With SCAN, we obtain for tetragonal La3TiAl2O9 in #123 a N(E) within ~0.4 eV of EF of 0.159 states/eV per atom, a spin polarisation in the vicinity of the Fermi level of 45.43 % and a largest single-site spin moment (m_max) of 0.564 Bohr magnetons.
Calculations on hexagonal NbW2MoSe8 in #187 with r²SCAN+rVV10 yield a N(E) within ~0.4 eV of EF of 0.203 states/eV per atom.
With PBE+D3(BJ), we obtain for orthorhombic AgCuAs2Se2 in #31 (same cell size and shape as AgCuAs2S2) a N(E) within ~0.4 eV of EF of 0.145 states/eV per atom.
Calculations on HfFe6Ge6-type LuMn6Sn6 (nonmagnetic calculation) with DFT (LDA) (remark: doubtful) yield a N(E) within ~0.4 eV of EF of 1.675 states/eV per atom.
With DFT-PBE, we obtain for Ag5NiSn2 in Pm (+1.2% biaxial strain in the (100) plane) a N(E) within ~0.4 eV of EF of 0.394 states/eV per atom.
With rVV10, we obtain for tetragonal Fe2PdZn in #123 (remark: not the ground state; doubtful: the average over energy may be far from the value at the Fermi level itself, and can even change the other way) a N(E) within ~0.4 eV of EF of 1.344 states/eV per atom.
With DFT (LDA), we obtain for rhombohedral Co3NiSi8 in #166 (ε = -3% along [1-100], all other strain components zero) a N(E) within ~0.4 eV of EF of 0.248 states/eV per atom, an E_strain of 11.46 meV/atom and a uniaxial stress σ (positive in tension) of -10.37 GPa.
Calculations on trigonal TiTa2Nb3N6 in #156 (biaxial ε∥ = +0.8%, (0001) plane) with DFT-PBEsol yield a N(E) within ~0.4 eV of EF of 0.308 states/eV per atom, an E_strain of 3.028 meV/atom and a mean in-plane stress σ∥ (positive = tensile) of 5.949 GPa.
With DFT-PBE, we obtain for orthorhombic Fe3IrNi2B6 in #38 a N(E) within ~0.4 eV of EF of 0.483 states/eV per atom, a spin polarisation in the vicinity of the Fermi level of -10.76 % and a largest single-site spin moment (m_max) of 1.202 Bohr magnetons.
With DFT-PBEsol, we obtain for orthorhombic Zr4O7Te in #25 (uniaxial strain ∥ [010]: +1.2%) a N(E) within ~0.4 eV of EF of 0.070 states/eV per atom, an E_strain of 1.212 meV/atom and a uniaxial stress σ (positive in tension) of 1.953 GPa.
With DFT-PBE, we obtain for Rh5B4 in P63/mmc (-1.5% uniaxial strain along [11-20]) (remark: doubtful) a N(E) within ~0.4 eV of EF of 0.330 states/eV per atom.
Calculations on tetragonal HfTi6N7 in #139 with DFT-r2SCAN yield a N(E) within ~0.4 eV of EF of 0.410 states/eV per atom.
With SCAN, we obtain for trigonal TiNb3Si2C6 in #156 a N(E) within ~0.4 eV of EF of 0.261 states/eV per atom.
With DFT-PBEsol, we obtain for hexagonal WMo2N3 in #194 (pressurized to 7.5 GPa) a N(E) within ~0.4 eV of EF of 0.440 states/eV per atom.
With PBE+U, we obtain for orthorhombic Hf2GeNbO8 in #25 (remark: doubtful) a N(E) within ~0.4 eV of EF of 0.202 states/eV per atom.
With GFN1-xTB (tight binding), we obtain for NbMo3S4Se4 in P3m1 (+4.5% biaxial strain in the (0001) plane) (remark: doubtful: it relaxed to a cell whose proportions differ from the given one's by over 8%) a N(E) within ~0.4 eV of EF of 0.329 states/eV per atom, an E_strain of 34.00 meV/atom and a mean in-plane stress σ∥ (positive = tensile) of 6.082 GPa.
With PBE+D3(BJ), we obtain for orthorhombic NbW2MoS8 in #25 ((010) in-plane biaxial strain of +2%, no out-of-plane cell relaxation) a N(E) within ~0.4 eV of EF of 0.223 states/eV per atom, an E_strain of 11.69 meV/atom and a mean in-plane stress σ∥ (positive = tensile) of 5.183 GPa.
Calculations on W2GeSiO8 in Pmmm (+6.75% shear strain between [001] and [100]) with DFT-PBE yield a N(E) within ~0.4 eV of EF of 0.333 states/eV per atom, an E_strain of 19.87 meV/atom and a shear stress τ of 9.056 GPa.
Calculations on HfSn3Se8 in Pm-3m with DFT-PBE yield a N(E) within ~0.4 eV of EF of 0.764 states/eV per atom.
Calculations on MnFe2Pt4Ni5 in Pmmm (+2% uniaxial strain along [100], other dimensions held) with DFT-PBEsol yield a N(E) within ~0.4 eV of EF of 0.882 states/eV per atom, a spin polarisation in the vicinity of the Fermi level of -33.29 %, a largest single-site spin moment (m_max) of 3.448 Bohr magnetons, an E_strain of 4.715 meV/atom and a uniaxial stress σ (positive in tension) of 6.048 GPa.
With DFT-PBE, we obtain for hexagonal Ta3SnS6 in #193 (biaxial ε∥ = -2%, (0001) plane) a N(E) within ~0.4 eV of EF of 0.277 states/eV per atom, an E_strain of 11.33 meV/atom and a mean in-plane stress σ∥ (positive = tensile) of -4.221 GPa.
With AM05, we obtain for trigonal AlTaC2 in #156 a N(E) within ~0.4 eV of EF of 0.109 states/eV per atom.
Calculations on hexagonal Ga3N2P in #186 (pressurized to 3 GPa) with DFT-PBEsol yield a N(E) within ~0.4 eV of EF of 0.067 states/eV per atom.
Calculations on orthorhombic SnWO5 in #51 (biaxial ε∥ = -2.4%, (001) plane) with DFT-PBE yield a N(E) within ~0.4 eV of EF of 0.130 states/eV per atom.